1. monoclinic Al₆CuNiRh₄ [C2/m, #12]: r2SCAN+rVV10 formation energy referenced to the Cmmm phases of Rh₂CuAl₃ and Rh₂NiAl₃ 1.765 meV atom⁻¹